With hybrid DFT (HSE06), we obtain for monoclinic Cs(OF2)(PF6) (P21/m) a theoretical bandgap energy of 6.17 eV.
With DFT (r2SCAN), we obtain for the (21-30) surface of hexagonal SrTa4O11 (strontium tantalum oxide) (P6322) a surface energy γ of 1.24 J m⁻².
With AMSET without the carriers' screening of phonons (r2SCAN's bands fitted to HSE06's, with spin-orbit coupling), we obtain for tetragonal ordered In0.5Al0.5P (I-42d) (temperature: 300, bands: hse06, carriers: electrons, doping: 19) an AMSET thermopower at n = 10¹⁹ cm⁻³ and T = 300 K of -195 μV/K, a maximum n-type power factor at 300 K (AMSET) of 11.8 μW/(cm K²), an AMSET power factor at 300 K and optimal electron doping along the most favourable axis of 18.0 μW/(cm K²), an AMSET n-type PF_best/PF_worst at 300 K and the optimal doping for the best axis of 1.6 and a maximum figure of merit zT under electron doping at 300 K using an assumed lattice thermal conductivity of 0.20.
With hybrid DFT (HSE06), we obtain for wurtzite BeS (P63mc) a theoretical minimum direct energy gap of 6.20 eV.
With DFT (r2SCAN), we obtain for the (201) surface of tetragonal Fe8NiRh3 intermetallic (P4/mmm) a surface energy γ of 2.42 J m⁻².
With DD-RSH-CAM with spin-orbit coupling, we obtain for kesterite Cu2ZnSiSe4 a theoretical bandgap energy of 2.41 eV. As measured, Cu2ZnSiSe4 (wurtz-stannite, Pmn21) has a band gap of 2.2 eV (indirect, E parallel to c, extrapolated to 0 K).
Calculations on cubic LaCu3O4 (lanthanum copper oxide) (Pm-3n) with DFT (r2SCAN) yield a magnetization M of 0.00 μB/atom.
Calculations on rhombohedral MgGa2Se2S2 (R-3m) with evGW0 yield a theoretical bandgap energy of 3.09 eV.
With HSE06, with a core hole and no reference, we obtain for InWO4 (Pnma) (element: O) an average O 1s binding energy (HSE06, core hole) of 528.26 eV.
With Boltzmann equation in r2SCAN, we obtain for CuAgP4 (P21) (temperature: 300) an average κL at 300 K (BTE, r2SCAN) of 0.79 W/m·K, a worst-direction phonon thermal conductivity kph at 300 K (Boltzmann transport, r2SCAN) of 0.50 W/m·K, a lattice thermal conductivity anisotropy ratio κ_max/κ_min at 300 K (BTE, r2SCAN) of 2.12, an average relative linewidth ⟨Γ/ω⟩ at 300 K from the r2SCAN phonon Boltzmann equation of 4.50 % and a coherence fraction κC/(κP + κC) at 300 K from r2SCAN BTE calculations of 19.00 %.
With DFT (r2SCAN), we obtain for orthorhombic Ni2AlB2 (nickel aluminum boride) (Cmmm) a theoretical bandgap energy of 0.00 eV.
Calculations on trigonal BaSr3Mn4O12 (barium strontium manganese oxide) (P-3m1) with HSE06, on the structure from r2SCAN+U yield a high-frequency dielectric constant of 5.35.